DFT results

Compound; Space group; System; Functional; Result
TlSbO2; Pbcm; -; r2SCAN+rVV10; magnetization M 0.0 μB/atom
ordered MgTe0.0625Se0.75S0.1875(20-21) surface; P63/mmc; -; DFT-r2SCAN; surface energy σ 0.6 J/m^2
FeNi3CsO8; R-3m; -; r2SCAN+U; mean atomic volume 16 Å³ per atom
MgRb2P2S6; Pnnm; -; r2SCAN+rVV10; "volumetric mass density 2.65 g cm⁻³; energy relative to competing phases -25 meV atom⁻¹; cohesive energy of the solid 3.69 eV/atom"
ScMn6Ge6; P6/mmm; elements: metals; DFT-r2SCAN; formation energy E_f of the most favorable swap defect between two different elements 2.48 eV
Mo2BeN4; P63/mmc; -; DFT-r2SCAN; "volumetric mass density 5.97 g cm⁻³; energy relative to competing phases 344 meV atom⁻¹; cohesive energy of the solid 5.25 eV/atom; N(E_F) 0.51 per eV per atom"
In2Pd5La; I4/mmm; -; DFT-r2SCAN; ΔH_f -0.7 eV/atom
Ir2RhS4; C2/m; -; DFT-r2SCAN; magnetization M 0.0 μB/atom